compound  space group  theory  relative excess of N(E) just below EF over N(E) just above [%]  electronic density of states N(E) just above or just below EF, whichever is smaller [per eV per atom]
D019 Ni₃Sn  -  r2SCAN  21  0.52
Ca₄MgPtSi₂  I4/mcm  r2SCAN  -54  0.08